DFT-PBE gives monoclinic ordered Sb₂S₁.₅Te₁.₅ in No. 12 a formation energy from the elements of -0.15 eV/atom.